Simulation summary

cubic Ni (space group Fm$\bar{3}$m), [010] step on the (100) surface, obtained from the unreconstructed stepped (301) surface with single-layer steps and 5.2 Å terraces by PBEsol (remark: the same calculation in r2SCAN+rVV10 missed its lab check) -> step formation energy per period 402 meV, step formation energy per length 116.2 meV/Å
TiN (space group Fm-3m), A step (close-packed, with a square microfacet) on the Ti-ended (111) surface, unreconstructed, one layer high, from the vicinal (335) surface with terraces 9.5 Å wide, lowest-energy edge termination in PBEsol at midway chemical potentials, whose least coordinated atom is N with 3 neighbours, with 1.3 more N atoms per period than the crystal and its terraces would have by r²SCAN+rVV10 on rescaled PBEsol geometries (remark: this method missed its lab check; a single point with large forces left, so relaxing it would change the energy; run without spin, though a magnetic state lies lower; the unreconstructed terrace may be unstable against steps) -> step formation energy per period (chemical potentials midway between the pure elements' limits) -995 meV, step formation energy per length (chemical potentials midway between the pure elements' limits) -332.3 meV/Å, step formation energy per period (Ti-rich, at pure Ti's chemical potential) 1733 meV, step formation energy per period (N-rich, at pure N's chemical potential) -3722 meV